Calculated properties

[r2SCAN] RhNiFe2 [I4/mmm]: magnetic moment = 1.98 μ_B/atom
[r2SCAN] TaSb [Pnma]: E_form = -0.11 eV atom⁻¹